Calculated properties

formula & space group & system & functional & remark & result \\
\hline
Mo$_3$VS$_6$Se$_2$ & P3m1, trigonal & neutral sulfur-site vacancy (v$_{S}$) (site 3 of 6), 36-site supercell & rVV10 & - & density of states within about 0.4 eV of the Fermi energy 0.240 states/eV per atom; spin polarization P close to the Fermi level -23.87 %; net spin magnetisation per cell 2.477 Bohr magnetons; largest on-site spin moment 0.772 Bohr magnetons \\
Ba$_3$Sc$_2$BiO$_9$ & P$\bar{3}$m1, trigonal & neutral barium-site vacancy (V$_{Ba}$) (site 2 of 2), 30-site supercell & optB88-vdW & - & density of states within about 0.4 eV of the Fermi energy 0.774 states/eV per atom \\
Hf$_5$AlSn$_2$ & C2/c, monoclinic & - & OFR2 & - & density of states within about 0.4 eV of the Fermi energy 0.820 states/eV per atom \\
D022 TaPd$_3$ & I4/mmm, tetragonal & silver at the tantalum position (Ag$_{Ta}$), substituted fraction x = 1/9 & HSE06 & - & density of states within about 0.4 eV of the Fermi energy 0.337 states/eV per atom \\
SrCu2Al3 & Cmcm & - & r2SCAN & - & density of states within about 0.4 eV of the Fermi energy 0.214 states/eV per atom \\
LaYAl$_2$ & P4/mmm, tetragonal & cadmium at the aluminum position (Cd$_{Al}$), substituted fraction x = 1/16 & HSE06 & - & density of states within about 0.4 eV of the Fermi energy 0.367 states/eV per atom \\
Au2AgTe4 & C2/c & - & r2SCAN & - & density of states within about 0.4 eV of the Fermi energy 0.388 states/eV per atom \\
Y$_2$Pd$_4$GaGe$_3$ & C222, orthorhombic & bismuth at the germanium position (Bi$_{Ge}$) (4-fold site), substituted fraction x = 1/9 & BEEF-vdW & - & density of states within about 0.4 eV of the Fermi energy 0.528 states/eV per atom \\
RhIn$_4$ & P2/m, monoclinic & - & r2SCAN & - & density of states within about 0.4 eV of the Fermi energy 0.464 states/eV per atom \\
Mg$_2$LaSi$_2$ & P4/mmm, tetragonal & neutral silicon-site vacancy (V$_{Si}$), 40-site supercell & r2SCAN & - & density of states within about 0.4 eV of the Fermi energy 0.312 states/eV per atom \\
CaRuPtSi2 & I-4m2 & Ge substituting for Si, 1 in 10 & PBEsol & - & density of states within about 0.4 eV of the Fermi energy 0.351 states/eV per atom \\
TiNbAl$_3$Pt$_3$ & Pmm2, orthorhombic & - & r2SCAN+D3(BJ) & - & density of states within about 0.4 eV of the Fermi energy 0.586 states/eV per atom; formation energy referenced to the Pmmn phases of Nb$_2$Al$_3$Pt$_3$ and Ti$_2$Al$_3$Pt$_3$ 0.770 meV/atom \\
V$_3$Mo$_5$N$_8$ & P$\bar{3}$m1, trigonal & chlorine at the nitrogen position (Cl$_{N}$) (next to 3 Mo and 3 V), substituted fraction x = 1/16 & OFR2 & - & density of states within about 0.4 eV of the Fermi energy 0.447 states/eV per atom \\
La$_3$RhIn$_3$Si$_2$ & P31m, trigonal & lead at the indium position (Pb$_{In}$), substituted fraction x = 1/9 & PBEsol & - & density of states within about 0.4 eV of the Fermi energy 0.473 states/eV per atom \\
MnGaGe & P4/nmm, tetragonal & zinc at the manganese position (Zn$_{Mn}$), substituted fraction x = 1/8 & LDA & - & density of states within about 0.4 eV of the Fermi energy 0.618 states/eV per atom; spin polarization P close to the Fermi level -32.96 %; net spin magnetisation per cell 9.255 Bohr magnetons; largest on-site spin moment 1.719 Bohr magnetons \\
ThSi2-type YSi$_2$ & - & arsenic at the silicon position (As$_{Si}$), substituted fraction x = 1/20 & r2SCAN & - & density of states within about 0.4 eV of the Fermi energy 0.410 states/eV per atom \\
Sc$_6$As$_2$Te$_3$Se & C2/m, monoclinic & neutral scandium-site vacancy (V$_{Sc}$) (next to 1 As, 2 Se and 3 Te), 36-site supercell & HSEsol & - & density of states within about 0.4 eV of the Fermi energy 0.367 states/eV per atom \\
Au$_4$Ga$_3$Sn$_3$ & P3m1, trigonal & neutral tin-site vacancy (V$_{Sn}$) (site 3 of 3), 40-site supercell & LDA & - & density of states within about 0.4 eV of the Fermi energy 0.352 states/eV per atom \\
La$_6$AsP$_2$Te$_3$ & P$\bar{1}$, triclinic & neutral tellurium-site vacancy (V$_{Te}$) (site 1 of 2), 36-site supercell & PBEsol & - & density of states within about 0.4 eV of the Fermi energy 0.491 states/eV per atom \\
Rh$_3$Pt$_5$ & I4/mmm, tetragonal & - & SOGGA11 & - & density of states within about 0.4 eV of the Fermi energy 1.598 states/eV per atom \\
Cu$_6$ZnO$_8$ & Fm$\bar{3}$m, cubic & - & r2SCAN & - & density of states within about 0.4 eV of the Fermi energy 0.452 states/eV per atom \\
Co$_7$Al & Fm$\bar{3}$m, cubic & neutral boron interstitial (B$_{i}$), 32-site supercell & SCAN+rVV10 & - & density of states within about 0.4 eV of the Fermi energy 0.655 states/eV per atom; spin polarization P close to the Fermi level -45.42 %; largest on-site spin moment 1.677 Bohr magnetons \\
Sr$_4$Zn$_2$AlSi$_5$ & P$\bar{6}$m2, hexagonal & mercury at the zinc position (Hg$_{Zn}$), substituted fraction x = 1/6 & PBEsol & doubtful: the cells may differ in a second way, such as a distortion that only some of them made, so their differences needn't come from the stated change & density of states within about 0.4 eV of the Fermi energy 0.397 states/eV per atom \\
RhIn5 & I4/mcm & neutral Rh interstitial, 24-atom cell & r2SCAN-L & - & density of states within about 0.4 eV of the Fermi energy 0.370 states/eV per atom \\